Calculated properties

formula; space group; system; method; remark; average electron speed at the Fermi level [10⁵ m/s]
tetragonal PdTiSi₂; No. 123; +2% biaxial strain in the (001) plane; r2SCAN+rVV10; doubtful; 4.506